BSE on r²SCAN gives Be2Ge2As3P (C2) a X-ray linear dichroism (XLD) at the beryllium K edge of 2.50 Mb and a BSE core-exciton binding energy of the first Be K-edge peak of -0.7 eV.